With r2SCAN, we obtain for SnGe$_{4}$Si$_{7}$ (P3m1) ((0001) in-plane biaxial strain of +1.5%) a strain perpendicular to the (0001) plane of -0.556 %.
With r2SCAN, we obtain for NiTi (P-3) (-2% biaxial strain in the (0001) plane) a strain perpendicular to the (0001) plane of 2.806 %.
With PBEsol, we obtain for WTaN$_{2}$ (P$\bar{6}$m2) ((0001) in-plane biaxial strain of -2.4%) a strain perpendicular to the (0001) plane of 1.349 %.
Calculations on Cu$_{2}$SrGeSb$_{2}$ (P$\bar{3}$m1) ((0001) in-plane biaxial strain of +2%) with r2SCAN yield a strain perpendicular to the (0001) plane of -2.310 %.
With r2SCAN, we obtain for Cu$_{3}$Se$_{2}$ (R32) ((0001) in-plane biaxial strain of +2.4%) a strain perpendicular to the (0001) plane of -2.765 %.
Calculations on Ti2V2C3 (R3m) (+1% biaxial strain in the (0001) plane) with r2SCAN yield a strain perpendicular to the (0001) plane of -0.577 %.
With r2SCAN, we obtain for HfCu$_{2}$P$_{2}$ (P$\bar{3}$m1) ((0001) in-plane biaxial strain of -1.5%) a strain perpendicular to the (0001) plane of 1.097 %.
Calculations on PtNi7 (P-6m2) (-2.4% biaxial strain in the (0001) plane) with r2SCAN yield a strain perpendicular to the (0001) plane of 1.765 %.
Calculations on Pd3SeS5 (R3) (-1% biaxial strain in the (0001) plane) with r²SCAN+D3(BJ) yield a strain perpendicular to the (0001) plane of 2.076 %.
With PBEsol, we obtain for Ni$_{5}$Ir (P$\bar{6}$2m) ((0001) in-plane biaxial strain of -0.75%) a strain perpendicular to the (0001) plane of 0.570 %.
With r2SCAN, we obtain for Ga$_{3}$In$_{2}$As$_{2}$Sb$_{3}$ (R3m) ((0001) in-plane biaxial strain of -0.8%) a strain perpendicular to the (0001) plane of 0.398 %.
With r²SCAN+D3(BJ), we obtain for GaTlSTe (P3m1) ((0001) in-plane biaxial strain of +1%) a strain perpendicular to the (0001) plane of -0.760 %.
With r2SCAN, we obtain for SnCdPbTe$_{3}$ (P3m1) ((0001) in-plane biaxial strain of +3.6%) a strain perpendicular to the (0001) plane of -3.875 %.
Calculations on TaSn3S8 (P-3m1) (-1% biaxial strain in the (0001) plane) with r²SCAN+D3(BJ) yield a strain perpendicular to the (0001) plane of 0.598 %.
Calculations on Ni$_{2}$CoNb$_{3}$Si$_{3}$ (P3m1) ((0001) in-plane biaxial strain of -1%) with r2SCAN yield a strain perpendicular to the (0001) plane of 0.982 %.
With r2SCAN, we obtain for Mg4IrPtAl2 (P-6m2) (-1% biaxial strain in the (0001) plane) a strain perpendicular to the (0001) plane of 0.740 %.